{"compound": "CaSr5Zn6", "space_group": "Cmmm", "method": "r²SCAN", "11 component of the elastic stiffness tensor in Voigt notation [GPa]": 57.2, "12 component of the elastic stiffness tensor in Voigt notation [GPa]": 12.5, "13 component of the elastic stiffness tensor in Voigt notation [GPa]": 19.2, "22 component of the elastic stiffness tensor in Voigt notation [GPa]": 56.5, "23 component of the elastic stiffness tensor in Voigt notation [GPa]": 19.4, "33 component of the elastic stiffness tensor in Voigt notation [GPa]": 50.5}
{"compound": "Cu3S2TaTe2", "space_group": "Cmm2", "method": "r²SCAN", "11 component of the elastic stiffness tensor in Voigt notation [GPa]": 97.5, "12 component of the elastic stiffness tensor in Voigt notation [GPa]": 21.7, "13 component of the elastic stiffness tensor in Voigt notation [GPa]": 20.3, "22 component of the elastic stiffness tensor in Voigt notation [GPa]": 68.8, "23 component of the elastic stiffness tensor in Voigt notation [GPa]": 16.2, "33 component of the elastic stiffness tensor in Voigt notation [GPa]": 75.6}
{"compound": "IrRuV6", "space_group": "Amm2", "method": "r²SCAN", "11 component of the elastic stiffness tensor in Voigt notation [GPa]": 378, "12 component of the elastic stiffness tensor in Voigt notation [GPa]": 150, "13 component of the elastic stiffness tensor in Voigt notation [GPa]": 209, "22 component of the elastic stiffness tensor in Voigt notation [GPa]": 443, "23 component of the elastic stiffness tensor in Voigt notation [GPa]": 148, "33 component of the elastic stiffness tensor in Voigt notation [GPa]": 390}
{"compound": "Ca3Zn4Al7", "space_group": "C2/m", "method": "r²SCAN", "46 component of the elastic stiffness tensor in Voigt notation [GPa]": -2.0}
{"compound": "Cr6DyGe6", "space_group": "Amm2", "method": "r²SCAN", "11 component of the elastic stiffness tensor in Voigt notation [GPa]": 263, "12 component of the elastic stiffness tensor in Voigt notation [GPa]": 46.2, "13 component of the elastic stiffness tensor in Voigt notation [GPa]": 52.1, "22 component of the elastic stiffness tensor in Voigt notation [GPa]": 152, "23 component of the elastic stiffness tensor in Voigt notation [GPa]": 12.6, "33 component of the elastic stiffness tensor in Voigt notation [GPa]": 158}
{"compound": "F8SnY2", "space_group": "C2/m", "method": "r²SCAN", "46 component of the elastic stiffness tensor in Voigt notation [GPa]": -4.2}
{"compound": "Sc3Ni2CuZn3", "space_group": "P-62m", "method": "r²SCAN", "11 component of the elastic stiffness tensor in Voigt notation [GPa]": 152, "12 component of the elastic stiffness tensor in Voigt notation [GPa]": 78.5, "13 component of the elastic stiffness tensor in Voigt notation [GPa]": 99.7, "33 component of the elastic stiffness tensor in Voigt notation [GPa]": 115, "44 component of the elastic stiffness tensor in Voigt notation [GPa]": 49.3}
{"compound": "BiLa5Sb4", "space_group": "R-3m", "method": "r²SCAN+rVV10", "11 component of the elastic stiffness tensor in Voigt notation [GPa]": 97.6, "12 component of the elastic stiffness tensor in Voigt notation [GPa]": 28.8, "13 component of the elastic stiffness tensor in Voigt notation [GPa]": 42.4, "33 component of the elastic stiffness tensor in Voigt notation [GPa]": 84.3, "44 component of the elastic stiffness tensor in Voigt notation [GPa]": 47.8, "14 component of the elastic stiffness tensor in Voigt notation [GPa]": 19.0}
{"compound": "S8Sc5Zn", "space_group": "F-43m", "method": "r²SCAN", "11 component of the elastic stiffness tensor in Voigt notation [GPa]": 105, "12 component of the elastic stiffness tensor in Voigt notation [GPa]": 68.5, "44 component of the elastic stiffness tensor in Voigt notation [GPa]": 35.1}
{"compound": "tetragonal RuTa", "method": "r²SCAN", "11 component of the elastic stiffness tensor in Voigt notation [GPa]": 418, "12 component of the elastic stiffness tensor in Voigt notation [GPa]": 194, "13 component of the elastic stiffness tensor in Voigt notation [GPa]": 209, "33 component of the elastic stiffness tensor in Voigt notation [GPa]": 377, "44 component of the elastic stiffness tensor in Voigt notation [GPa]": 68.9, "66 component of the elastic stiffness tensor in Voigt notation [GPa]": 68.9}
{"compound": "CoO10P2V2", "space_group": "P21/c", "method": "r²SCAN+U", "11 component of the elastic stiffness tensor in Voigt notation [GPa]": 279, "12 component of the elastic stiffness tensor in Voigt notation [GPa]": 79.2, "13 component of the elastic stiffness tensor in Voigt notation [GPa]": 70.9, "22 component of the elastic stiffness tensor in Voigt notation [GPa]": 168, "23 component of the elastic stiffness tensor in Voigt notation [GPa]": 70.2, "33 component of the elastic stiffness tensor in Voigt notation [GPa]": 125}
{"compound": "AgAl4Ge2Y", "space_group": "R-3m", "method": "r²SCAN", "11 component of the elastic stiffness tensor in Voigt notation [GPa]": 161, "12 component of the elastic stiffness tensor in Voigt notation [GPa]": 57.8, "13 component of the elastic stiffness tensor in Voigt notation [GPa]": 43.9, "33 component of the elastic stiffness tensor in Voigt notation [GPa]": 156, "44 component of the elastic stiffness tensor in Voigt notation [GPa]": 49.4, "14 component of the elastic stiffness tensor in Voigt notation [GPa]": 12.0}